r²SCAN ΔSCF on r²SCAN+rVV10 geometries run on bare W(110) slab, surface W atom (bonded to 10 W, and to Si of the adsorbate; level with the adsorbate-free surface's top heavy atom) beside the adsorbed product of the step SiH3* → SiH2* + H* (earlier: SiH4 dissociates at its bond to H), θ = 0.88 nm⁻² (remark: its lab check passed, but had no case like this; the product may have lower forms) finished: E_B(W 4f7/2) (E_F = 0, calibrated to one experimental line) = 31.23 eV, binding energy offset of the tungsten 4f7/2 photoemission peak from the substrate's own peak = -0.16 eV, W 4f7/2 core-level shift excluding final-state screening, relative to the same line of the substrate = 0.02 eV, core-hole screening contribution to the W 4f7/2 BE shift relative to the substrate signal = -0.18 eV